- trimethylsilylated α-cristobalite SiO2(101) (2.4 OSiMe3/nm², 2.4 OH/nm²), Cl atom (in Cl3Hf; bonded to Hf; one of 3 alike) of the adsorbed product of the step O-H* + HfCl4 → O-HfCl3* + HCl, adsorbed at a surface density of 0.61 × 10¹⁴ per cm²: PBEsol ΔSCF on r2SCAN+rVV10 geometries (remark: its lab check passed, but had no case like this; one of several forms of this termination; the product may have lower forms) core-level Cl 2p3/2 binding energy (from the vacuum level of the adsorbate-free surface, calibrated to one measured line) 204.49 eV